{"compound": "InGaZnO₄ (amorphous, low density, 5.53 g/cm³)", "system": "Ga atom (with a share of the trapped electrons; neighbours O at 1.81, 1.85 and 1.89 Å; nearest metal Zn at 2.59 Å; 1.56 Å from the defect) at an O vacancy (charge 0; the missing O was bonded to 1 In, 1 Ga and 1 Zn; nearest metals Ga at 1.6 Å, In at 1.8 Å, Zn at 1.9 Å, Zn at 3.1 Å and Zn at 3.1 Å)", "method": "LAK on r2SCAN geometries", "remark": "such values missed their lab check; a learned potential made the glass; includes a lasting rearrangement of the glass; the sign means little, as η is near 1", "⁷¹Ga quadrupole coupling constant (C_Q) [MHz]": -13.9, "EFG asymmetry parameter η": 0.80}